According to RPBE//r2SCAN+rVV10, the etch step (*O)3SiF + H(g) → (*O)2SiHF + *O• (H• breaking the Si-O back bond, from the Si side) on F-covered amorphous SiO$_{2}$ (4.1 F atoms/nm²) (at a site where one Si atom starts bonded to F at 1.56, O at 1.61, O at 1.62, O at 1.63 Å, 1.45 nm² cell) (remark: not checked against measurements; one patch of a glass that a learned potential made; one site of one small amorphous model; the surface is metastable, as it has a lower form) has a reactant adsorption energy before reaction (negative means binding) of 0.18 eV and a ΔE$_{rxn}$ (separated reactants → product) of 0.51 eV.